## H interstitial defect in a low-density amorphous InGaZnO4 network (4.75 g cm⁻³), site mean
hybrid DFT (HSE06) results
remark: a learned potential made the glass; not checked against measurements; the RPA puts such levels lower in energy; some of its traps are shallow in r2SCAN, and may ionise in a larger cell
trap depth E_c − E_t (-/+): -0.28 eV
E_c − E(+1/-1), both charge states taken after any downhill hop: -0.28 eV

## gallium antimonide, substitutional germanium on the gallium site (Ge_Ga), q = +1
DFT-PBEsol results
remark: the host's gap nearly or wholly closes in this functional
Ge–Sb stretching force constant for the 4 nearest Sb neighbors: 5.2 eV/Å²

## Hf [P63/mmc], I1 stacking fault on (0001), under 2% tensile biaxial strain in the plane
DFT (r2SCAN) results
remark: not checked against measurements
fault energy per unit area: 214 mJ/m²

## α-quartz SiO2 [P3221], P on O's site, net spin 1 μB at charge 0 and 0 μB at charge -1
DFT (r2SCAN) results
remark: this method missed its lab check
trap level E_t − E_v (-/0): 4.06 eV
trap depth E_c − E_t (-/0): 2.54 eV

## β-Si3N4(0001) surface terminated with 6.0 Si-H and 6.0 NH groups per nm², aniline adsorbed, 1.50 nm² supercell, gas pressure 10 Pa
transition-state theory on ωB97M-V//r2SCAN+rVV10 results
remark: not checked against measurements
log₁₀ of the equilibrium fractional surface coverage of the undissociated molecule at 250 °C, reactions excluded: -6.8

## CH2CHCCH adsorbate on Ir(211)
detailed balance with unit sticking on rev-vdW-DF2 results
remark: this method missed its lab check on binding energies
base-10 logarithm of the desorption rate constant in s⁻¹ at 200 °C: -25.1
base-10 logarithm of the desorption rate constant in s⁻¹ at 300 °C: -17.3
base-10 logarithm of the desorption rate constant in s⁻¹ at 400 °C: -11.8

## tetragonal (P42/nmc) ZrO2 with Ce on 6.25% of the cation sites, clamped to the polar phase's (111) plane at +1% biaxial strain, in its own lowest orientation, one quasi-random Zr30Ce2O64 cell
DFT (r2SCAN) results
remark: not checked against measurements
shortest axis of the pseudocubic unit cell: 5.130 Å
length of the middle pseudocubic axis: 5.134 Å
maximum pseudocubic lattice parameter: 5.269 Å

## gas-phase electron-impact dissociative ionization e + RuO2F → RuO2⁺ + F + 2e
PBE0-D3(BJ)//ωB97X-D3(BJ) results
remark: not checked against measurements
0 K thermochemical threshold energy: 13.95 eV

## •Si≡C3 defect near the SiO2/4H-SiC(11-20) interface, 0.8 Å into the 4H-SiC from interface 2, Fermi level at the VBM of 4H-SiC, against H2 molecules
HISS results
remark: one site in one model; not checked against measurements
E_f from the H-passivated site, q = +1: -0.49 eV
E_f from the H-passivated site, q = 0: 1.49 eV
E_f from the H-passivated site, q = -1: 4.92 eV

## Sr-doped m-Hf0.5Zr0.5O2 (P21/c), 6.25 cat% Sr, with 3.12% compensating O vacancies, film constrained in plane to the (111) net of the polar phase, biaxially strained by +2%, own lowest-energy orientation, alloy modeled by one Hf15Zr15Sr2O62 SQS
HSE06 on r2SCAN+rVV10 geometries results
remark: not checked against measurements
calculated bandgap (counting any defect levels): 5.28 eV

## gas-phase reaction HfCl4 → HfCl3 + Cl
r2SCAN-D4//PBE0-D3(BJ) results
remark: not checked against measurements
Δ_rH(298 K): 505.4 kJ/mol

## 4H-SiC(0001) with bilayer-height steps and H termination away from the reaction site, reaction B(CH3)3(g) → B(CH3)2* + CH3* (dissociative adsorption; B(CH3)2 goes to the C atom and CH3 to the Si atom) at an atom of a step's edge and a top atom bonded to it (bare C and bare Si), cell cross-section 2.62 nm² parallel to the surface
HSE06-D3(BJ)//r2SCAN+rVV10 results
remark: r2SCAN+rVV10 missed its lab check on barriers
forward reaction barrier from the adsorbed state: 0.04 eV
transition-state energy relative to the separated reactants: -0.53 eV
activation energy of the reverse reaction: 2.12 eV
overall energy barrier (largest rise from any state to a later one): 0.04 eV

## gas-phase reaction WO2I2 → WOI2 + O
a collision-limit estimate on r2SCAN-D4//PBE0-D3(BJ) with Lindemann falloff results
remark: not checked against measurements
log10(k_max / s⁻¹) at 300 °C in 100 Pa N2, with k_max an upper bound on the rate constant: -45.3

## gas-phase reaction SiPh(OMe)3 + HF → SiPhF(OMe)2 + MeOH
ωB97M-V//PBE0-D3(BJ) results
remark: not checked against measurements; the barrier from the reactants' complex may be much higher
enthalpy of activation, ΔH‡, at T = 298 K for a single step, with separated reactants as the zero of enthalpy: 45.3 kJ/mol
ΔG^‡ at 298 K, 1 bar for one step, referenced to isolated reactants: 95 kJ/mol
ΔG^‡ at 500 K, 1 bar for one step, referenced to isolated reactants: 128 kJ/mol
ΔG^‡ at 700 K, 1 bar for one step, referenced to isolated reactants: 161 kJ/mol

## Pt [Fm-3m], interstitial C at the coherent twin boundary on (111)
DFT (r2SCAN) results
remark: not checked against measurements
minimum segregation energy over the fault sites (E_seg < 0 when bound): -0.177 eV

## hydrogen-terminated GaN(0001) surface, reaction H* + H* → H2(g) (recombinative desorption) at two neighbouring top atoms (Sc-H and Ga-H), 75% H coverage of the top-layer atoms, lateral cell area 1.05 nm²
ωB97M-V//r2SCAN+rVV10 results
remark: r2SCAN+rVV10 missed its lab check on barriers
E_a: 1.49 eV
backward barrier from the adsorbed products: 0.41 eV
overall kinetic barrier for reaction and desorption (largest cumulative climb between any state and a later one): 1.49 eV

## Ti on the Ni site at the coincidence interface between NiAl(110) and O-terminated α-quartz SiO2(0001), solute on an Ni site 0.9 Å from the interface, one per 1.74 nm², 15:8 cell match, 30° rotation, SiO2 strain 2.9% and 0.8%
DFT (r2SCAN) results
remark: not checked against measurements; an idealized interface, with no sites tried inside the SiO2; the partner has distorted
solute segregation energy, referenced to a substitutional site in bulk NiAl (negative values favour segregation): -2.13 eV

## isolated oxygen adatom on an unsupported 2H-WTe2 monolayer
dielectric-dependent range-separated hybrid r2SCAN results
remark: the defect holds the carrier little better than the perfect sheet does; the same atoms are lower as another defect; such values missed their lab check
trap level E_t − E_v (-/0): 1.79 eV
trap depth E_c − E_t (-/0): 0.11 eV
position of the 0/-1 defect transition level relative to E_vac: -3.41 eV

## reactant complex (RC) for the abstraction NiCl2(g) + CH3(g) → NiCl(g) + CH3Cl(g), doublet spin state
ωB97M-V//ωB97X-D3(BJ) results
remark: not checked against measurements; spin-contaminated
H − H(separated reactants) at 298 K: -108.6 kJ/mol

## amorphous In-Ga-Zn oxide (In:Ga:Zn = 1:3:6), Zn atom (bonded to 4 O; 3.25 Å from the defect) at interstitial H (charge +1; as a hydroxyl; nearest metals Ga at 2.3 Å, Zn at 2.5 Å, In at 2.6 Å, In at 2.9 Å and Ga at 2.9 Å)
HSE06 on r2SCAN geometries results
remark: such values missed their lab check; a learned potential made the glass
⁶⁷Zn NQCC (C_Q): 28.7 MHz

## the second intermediate in the aqueous cleavage of the Si-O bond of Si(OH)F2-OSiH3 (a cluster model of SiO2) by water (helped by H2PO4⁻), 3 further explicit waters, etchant at 1 mol/L, associative path; at this point: adduct
B3LYP-D4/C-PCM results
internuclear distance of the scissile Si–O bond to the leaving group: 1.679 Å

## N_O defect in a-In-Zn-O (In/Zn = 1/5), site: O, original coordination: 4 Zn (1.96, 1.99, 2.01, 2.09 Å)
DD-PBE0 results
remark: a learned potential made the glass; not checked against measurements, and a related check on crystals missed; one site in one model
reaction energy ΔE for V_O (charge 0) + ½N2 → filled site (charge -1) with E_F at the conduction band minimum (negative if favourable): 0.20 eV
reaction energy ΔE for V_O (charge +2) + ½N2 → filled site (charge -1) with E_F at the conduction band minimum (negative if favourable): 0.16 eV

## aqueous half-reaction [SnCl2(OH)2(H2O)2] + 2 e⁻ ⇌ [SnCl2(OH)2]²⁻ + 2 H2O
PBE0-D3(BJ)/SMD//B3LYP-D4 with no outer waters and a literature proton hydration energy results
remark: the same calculation in ωB97M-V/SMD missed its lab check; the method's mean absolute error on like measurements is 0.38 V
standard reduction potential vs. SHE: -0.15 V

## Pt(acac)2 on the hydroxylated α-Al2O3(0001) surface with 15.3 bridging OH per square nanometre, molecular adsorbate, areal density 0.73 nm⁻²
rev-vdW-DF2//r2SCAN+rVV10 results
remark: not checked against measurements
electronic adsorption energy ΔE_ads, exothermic negative: -1.40 eV

## gas-phase reaction WO2F2 → WOF2 + O
a collision-limit estimate on ωB97M(2)//PBE0-D3(BJ) results
remark: not checked against measurements
upper-bound log10 k(p→∞) at 200 °C, with k in s⁻¹: -57.9
upper-bound log10 k(p→∞) at 300 °C, with k in s⁻¹: -44.7
upper-bound log10 k(p→∞) at 400 °C, with k in s⁻¹: -35.5

## cubic boron nitride, substitutional silicon on the boron site (Si_B), q = +1, n_def = 1 × 10²⁰ cm⁻³, no scattering by free carriers
HSE06 (partly with r2SCAN force constants) + T-matrix and Boltzmann transport results
remark: the same calculation in r2SCAN missed its lab check on dopants that give free carriers
lattice thermal conductivity κ_L at room temperature in the mass-only approximation for defect scattering: 576 W/mK

## amorphous SiO2 on rutile SnO2(101), Sn atom (bonded to 6 O at 2.04 to 2.09 Å; 6.5 Å into the rutile SnO2 from the interface) in a stack
hybrid DFT (HSE06) results
remark: one small model of the interface
ground-state IAO charge of Sn: 1.77 e

## In-Ga-Zn oxide (amorphous, 5:1:3 metal atomic ratio), Zn atom (neighbours O at 1.92, 1.97, 1.98 and 2.17 Å; nearest metal In at 2.91 Å), no defects, quench #4
LAK ΔSCF on r2SCAN geometries results
remark: not checked against measurements; a learned potential made the glass
Zn 2p chemical shift in binding energy, referenced to the average of all Zn sites in the defect-free film: 0.58 eV

## gaseous Si(CH2Ph)Cl3, name: (benzyl)trichlorosilane
ωB97M-V//ωB97X-D3(BJ) results
remark: not checked against measurements
first vertical ionization energy: 8.90 eV
first adiabatic ionization energy: 8.61 eV
vertical detachment energy (VDE) of the anion: 2.59 eV

## bare (-111) surface of monoclinic HfO2, surface O atom (bonded to 3 Hf, and to Mo of the adsorbate; 1.2 Å below the adsorbate-free surface's top heavy atom) beside the adsorbed product of the step MoO2Cl2 → MoO2Cl* + Cl*, adsorbate coverage of 0.76 per nm²
r2SCAN on r2SCAN+rVV10 geometries results
remark: the product may have lower forms
ground-state QTAIM charge of O: -1.30 e
final-state Bader charge of O, including the core-hole charge: -0.82 e

## Ru(0001) surface with a 1/4 ML p(2×2) oxygen adlayer in hcp hollow sites, O atom (bonded to S) of intact adsorbed MeSO3H, adsorbate coverage of 0.99 per nm²
r2SCAN ΔSCF on r2SCAN+rVV10 geometries results
remark: its lab check passed, but had no case like this; at best metastable, as a reacted form is lower
O 1s BE (vs. E_F, one-point calibration to experiment): 532.00 eV

## gas-phase dissociative electron attachment e⁻ + ReO(OMe) → ReO + OCH3⁻
PBE0-D3(BJ)//ωB97X-D3(BJ) results
remark: not checked against measurements; a ground state's spin is unsure; lacks the spin-orbit correction
0 K thermochemical threshold energy: 3.21 eV